DFT results

optB88-vdW//rev-vdW-DF2 predicts that W(CH$_{3}$)$_{6}$ adsorbed on the Si-terminated (112) surface of tetragonal WSi$_{2}$ (remark: the same calculation in rev-vdW-DF2 missed its lab check on binding energies) has a harmonic free energy of adsorption at 10 Pa and 200 °C of 0.53 eV, a harmonic free energy of adsorption at 10 Pa and 300 °C of 0.78 eV and a harmonic free energy of adsorption at 10 Pa and 400 °C of 1.03 eV. r2SCAN+rVV10//rev-vdW-DF2 gives SiI$_{3}$OC(CH$_{3}$)(CHC(CH$_{3}$)(O))/IrSi(011) (Si-terminated, cell axes b < a < c) (remark: the same calculation in rev-vdW-DF2 missed its lab check on binding energies; a lower, chelated state may have been missed) a harmonic free energy of adsorption at 10 Pa and 200 °C of -1.32 eV, a harmonic free energy of adsorption at 10 Pa and 300 °C of -0.99 eV and a harmonic free energy of adsorption at 10 Pa and 400 °C of -0.67 eV. RPBE//rev-vdW-DF2 predicts that F adatom on Mo(110) (remark: the same calculation in rev-vdW-DF2 missed its lab check on binding energies) has a harmonic free energy of adsorption at 10 Pa and 200 °C of -3.60 eV, a harmonic free energy of adsorption at 10 Pa and 300 °C of -3.39 eV and a harmonic free energy of adsorption at 10 Pa and 400 °C of -3.18 eV. rev-vdW-DF2 gives chd adsorbed on Si/Ti-terminated C54-TiSi2(131) (axes a < b < c) (chd: 1,3-cyclohexadiene) (remark: this method missed its lab check on binding energies) a harmonic free energy of adsorption at 10 Pa and 200 °C of -0.48 eV, a harmonic free energy of adsorption at 10 Pa and 300 °C of -0.20 eV and a harmonic free energy of adsorption at 10 Pa and 400 °C of 0.08 eV. r2SCAN+rVV10//rev-vdW-DF2 predicts that AlHCl$_{2}$(ads) on Al$_{3}$Ta(110) with Al termination (remark: the same calculation in rev-vdW-DF2 missed its lab check on binding energies) has a harmonic free energy of adsorption at 10 Pa and 200 °C of -1.08 eV, a harmonic free energy of adsorption at 10 Pa and 300 °C of -0.82 eV and a harmonic free energy of adsorption at 10 Pa and 400 °C of -0.56 eV. r2SCAN+rVV10//rev-vdW-DF2 gives SiH$_{4}$(ads) on Mo$_{3}$Si(110) with Si termination (remark: the same calculation in rev-vdW-DF2 missed its lab check on binding energies) a harmonic free energy of adsorption at 10 Pa and 200 °C of -0.33 eV, a harmonic free energy of adsorption at 10 Pa and 300 °C of -0.08 eV and a harmonic free energy of adsorption at 10 Pa and 400 °C of 0.16 eV. optB88-vdW//rev-vdW-DF2 gives WOI$_{2}$ on W(110) (remark: the same calculation in rev-vdW-DF2 missed its lab check on binding energies; some starts fell apart, so it may be short-lived) a harmonic free energy of adsorption at 10 Pa and 200 °C of -4.48 eV, a harmonic free energy of adsorption at 10 Pa and 300 °C of -4.18 eV and a harmonic free energy of adsorption at 10 Pa and 400 °C of -3.88 eV. optB88-vdW//rev-vdW-DF2 predicts that adsorbed AlBr on Al/Sc-terminated Al$_{3}$Sc(111) (remark: the same calculation in rev-vdW-DF2 missed its lab check on binding energies) has a harmonic free energy of adsorption at 10 Pa and 200 °C of -0.78 eV, a harmonic free energy of adsorption at 10 Pa and 300 °C of -0.54 eV and a harmonic free energy of adsorption at 10 Pa and 400 °C of -0.30 eV. optB88-vdW//rev-vdW-DF2 predicts that adsorbed NO on Co/Si-terminated CoSi$_{2}$(110) (remark: the same calculation in rev-vdW-DF2 missed its lab check on binding energies) has a harmonic free energy of adsorption at 10 Pa and 200 °C of -0.96 eV, a harmonic free energy of adsorption at 10 Pa and 300 °C of -0.72 eV and a harmonic free energy of adsorption at 10 Pa and 400 °C of -0.49 eV. rev-vdW-DF2 gives N2 adsorbed on Rh(211) (remark: this method missed its lab check on binding energies) a harmonic free energy of adsorption at 10 Pa and 200 °C of 0.24 eV, a harmonic free energy of adsorption at 10 Pa and 300 °C of 0.45 eV and a harmonic free energy of adsorption at 10 Pa and 400 °C of 0.66 eV. rev-vdW-DF2 gives Al(CH3)2Cp adsorbed on Al/Ir-terminated IrAl(110) (remark: this method missed its lab check on binding energies) a harmonic free energy of adsorption at 10 Pa and 200 °C of -1.41 eV, a harmonic free energy of adsorption at 10 Pa and 300 °C of -1.06 eV and a harmonic free energy of adsorption at 10 Pa and 400 °C of -0.72 eV. r2SCAN+rVV10//rev-vdW-DF2 predicts that CH$_{3}$C(CH$_{2}$)CH$_{3}$ on Ir(111) (remark: the same calculation in rev-vdW-DF2 missed its lab check on binding energies) has a harmonic free energy of adsorption at 10 Pa and 200 °C of -0.22 eV, a harmonic free energy of adsorption at 10 Pa and 300 °C of 0.05 eV and a harmonic free energy of adsorption at 10 Pa and 400 °C of 0.32 eV. optB88-vdW//rev-vdW-DF2 gives CH$_{3}$C(CH$_{2}$)CH$_{3}$ adsorbate on the aluminum-terminated (001) face of θ-CuAl$_{2}$ (remark: the same calculation in rev-vdW-DF2 missed its lab check on binding energies) a harmonic free energy of adsorption at 10 Pa and 200 °C of 0.26 eV, a harmonic free energy of adsorption at 10 Pa and 300 °C of 0.53 eV and a harmonic free energy of adsorption at 10 Pa and 400 °C of 0.80 eV. rev-vdW-DF2 predicts that C$_{2}$H$_{6}$ adsorbed on the Si-terminated (112) surface of tetragonal MoSi$_{2}$ (remark: this method missed its lab check on binding energies) has a harmonic free energy of adsorption at 10 Pa and 200 °C of 0.72 eV, a harmonic free energy of adsorption at 10 Pa and 300 °C of 0.90 eV and a harmonic free energy of adsorption at 10 Pa and 400 °C of 1.08 eV. r2SCAN+rVV10//rev-vdW-DF2 predicts that MoOCl$_{4}$ adsorbed on the Mo/N-terminated (001) surface of β-Mo$_{2}$N (remark: the same calculation in rev-vdW-DF2 missed its lab check on binding energies; some starts fell apart, so it may be short-lived) has a harmonic free energy of adsorption at 10 Pa and 200 °C of -5.52 eV, a harmonic free energy of adsorption at 10 Pa and 300 °C of -5.23 eV and a harmonic free energy of adsorption at 10 Pa and 400 °C of -4.94 eV. RPBE//rev-vdW-DF2 gives SiH$_{4}$ on the Ru/Si-terminated CsCl-type RuSi(110) surface (remark: the same calculation in rev-vdW-DF2 missed its lab check on binding energies; some starts fell apart, so it may be short-lived) a harmonic free energy of adsorption at 10 Pa and 200 °C of 0.20 eV, a harmonic free energy of adsorption at 10 Pa and 300 °C of 0.43 eV and a harmonic free energy of adsorption at 10 Pa and 400 °C of 0.67 eV. RPBE//rev-vdW-DF2 gives I adatom on Ni(111) (remark: the same calculation in rev-vdW-DF2 missed its lab check on binding energies) a harmonic free energy of adsorption at 10 Pa and 200 °C of -1.49 eV, a harmonic free energy of adsorption at 10 Pa and 300 °C of -1.29 eV and a harmonic free energy of adsorption at 10 Pa and 400 °C of -1.08 eV. optB88-vdW//rev-vdW-DF2 predicts that I* on Al-terminated Al$_{3}$Ti(110) (* = surface-bound atom) (remark: the same calculation in rev-vdW-DF2 missed its lab check on binding energies) has a harmonic free energy of adsorption at 10 Pa and 200 °C of -1.74 eV, a harmonic free energy of adsorption at 10 Pa and 300 °C of -1.54 eV and a harmonic free energy of adsorption at 10 Pa and 400 °C of -1.34 eV. r2SCAN+rVV10//rev-vdW-DF2 predicts that Al(CH$_{3}$CH(CH$_{2}$)CH$_{3}$)F$_{2}$* on Al/Rh-terminated RhAl(110) (remark: the same calculation in rev-vdW-DF2 missed its lab check on binding energies) has a harmonic free energy of adsorption at 10 Pa and 200 °C of -0.86 eV, a harmonic free energy of adsorption at 10 Pa and 300 °C of -0.57 eV and a harmonic free energy of adsorption at 10 Pa and 400 °C of -0.29 eV. optB88-vdW//rev-vdW-DF2 predicts that adsorbed CH$_{3}$CH(CH$_{3}$)OH on N/Ti-terminated TiN(100) (remark: the same calculation in rev-vdW-DF2 missed its lab check on binding energies) has a harmonic free energy of adsorption at 10 Pa and 200 °C of 0.34 eV, a harmonic free energy of adsorption at 10 Pa and 300 °C of 0.59 eV and a harmonic free energy of adsorption at 10 Pa and 400 °C of 0.84 eV. RPBE//rev-vdW-DF2 gives Zn adatom on Cu(111) (remark: the same calculation in rev-vdW-DF2 missed its lab check on binding energies) a harmonic free energy of adsorption at 10 Pa and 200 °C of 0.26 eV, a harmonic free energy of adsorption at 10 Pa and 300 °C of 0.46 eV and a harmonic free energy of adsorption at 10 Pa and 400 °C of 0.65 eV. optB88-vdW//rev-vdW-DF2 predicts that CH3CH2CH2CH3 adsorbed on Ru(10-11) (remark: the same calculation in rev-vdW-DF2 missed its lab check on binding energies) has a harmonic free energy of adsorption at 10 Pa and 200 °C of 0.47 eV, a harmonic free energy of adsorption at 10 Pa and 300 °C of 0.70 eV and a harmonic free energy of adsorption at 10 Pa and 400 °C of 0.93 eV. optB88-vdW//rev-vdW-DF2 predicts that adsorbed AlClI$_{2}$ on Al/Ni-terminated NiAl(110) (remark: the same calculation in rev-vdW-DF2 missed its lab check on binding energies; a pose with a barely broken bond is lower; some starts fell apart, so it may be short-lived) has a harmonic free energy of adsorption at 10 Pa and 200 °C of -0.61 eV, a harmonic free energy of adsorption at 10 Pa and 300 °C of -0.34 eV and a harmonic free energy of adsorption at 10 Pa and 400 °C of -0.08 eV. optB88-vdW//rev-vdW-DF2 predicts that atomic I adsorbed on Si-terminated MnP-type RhSi(011) (axes b < a < c) (remark: the same calculation in rev-vdW-DF2 missed its lab check on binding energies) has a harmonic free energy of adsorption at 10 Pa and 200 °C of -1.56 eV, a harmonic free energy of adsorption at 10 Pa and 300 °C of -1.35 eV and a harmonic free energy of adsorption at 10 Pa and 400 °C of -1.15 eV. r2SCAN+rVV10//rev-vdW-DF2 gives SiH3N(C(CH3)(NCH(CH3)2))(CH(CH3)2) adsorbed on Co/Si-terminated CoSi(100) (remark: the same calculation in rev-vdW-DF2 missed its lab check on binding energies; some starts fell apart, so it may be short-lived; the slab's lower magnetic state isn't used) a harmonic free energy of adsorption at 10 Pa and 200 °C of -1.27 eV, a harmonic free energy of adsorption at 10 Pa and 300 °C of -0.94 eV and a harmonic free energy of adsorption at 10 Pa and 400 °C of -0.62 eV. RPBE//rev-vdW-DF2 gives AlH(N(CH3)2)2 adsorbed on Al-terminated γ-TiAl(110) (remark: the same calculation in rev-vdW-DF2 missed its lab check on binding energies) a harmonic free energy of adsorption at 10 Pa and 200 °C of -0.06 eV, a harmonic free energy of adsorption at 10 Pa and 300 °C of 0.26 eV and a harmonic free energy of adsorption at 10 Pa and 400 °C of 0.57 eV. optB88-vdW//rev-vdW-DF2 predicts that SiI4 adsorbed on Si-terminated PtSi(011) (axes b < a < c) (remark: the same calculation in rev-vdW-DF2 missed its lab check on binding energies; a pose with a barely broken bond is lower; some starts fell apart, so it may be short-lived) has a harmonic free energy of adsorption at 10 Pa and 200 °C of 0.48 eV, a harmonic free energy of adsorption at 10 Pa and 300 °C of 0.74 eV and a harmonic free energy of adsorption at 10 Pa and 400 °C of 1.00 eV. r2SCAN+rVV10//rev-vdW-DF2 gives SiF2 adsorbed on Si-terminated Mo5Si3(110) (remark: the same calculation in rev-vdW-DF2 missed its lab check on binding energies) a harmonic free energy of adsorption at 10 Pa and 200 °C of -1.32 eV, a harmonic free energy of adsorption at 10 Pa and 300 °C of -1.06 eV and a harmonic free energy of adsorption at 10 Pa and 400 °C of -0.82 eV. RPBE//rev-vdW-DF2 predicts that adsorbed HfBr$_{3}$ on Hf/N-terminated HfN(100) (remark: the same calculation in rev-vdW-DF2 missed its lab check on binding energies) has a harmonic free energy of adsorption at 10 Pa and 200 °C of -1.20 eV, a harmonic free energy of adsorption at 10 Pa and 300 °C of -0.91 eV and a harmonic free energy of adsorption at 10 Pa and 400 °C of -0.63 eV. r2SCAN+rVV10//rev-vdW-DF2 predicts that SiH$_{3}$Cl on Si-terminated HfSi(210) (b < c < a setting) (remark: the same calculation in rev-vdW-DF2 missed its lab check on binding energies) has a harmonic free energy of adsorption at 10 Pa and 200 °C of -0.41 eV, a harmonic free energy of adsorption at 10 Pa and 300 °C of -0.16 eV and a harmonic free energy of adsorption at 10 Pa and 400 °C of 0.10 eV. optB88-vdW//rev-vdW-DF2 gives AlH2(iPr-amd) adsorbed on Al/Co-terminated CoAl(110) (iPr-amd: N,N'-diisopropylacetamidinate) (remark: the same calculation in rev-vdW-DF2 missed its lab check on binding energies) a harmonic free energy of adsorption at 10 Pa and 200 °C of -2.43 eV, a harmonic free energy of adsorption at 10 Pa and 300 °C of -2.14 eV and a harmonic free energy of adsorption at 10 Pa and 400 °C of -1.85 eV. r2SCAN+rVV10//rev-vdW-DF2 predicts that adsorbed HCl on Ni/Si-terminated NiSi(111) (remark: the same calculation in rev-vdW-DF2 missed its lab check on binding energies) has a harmonic free energy of adsorption at 10 Pa and 200 °C of 0.68 eV, a harmonic free energy of adsorption at 10 Pa and 300 °C of 0.87 eV and a harmonic free energy of adsorption at 10 Pa and 400 °C of 1.06 eV.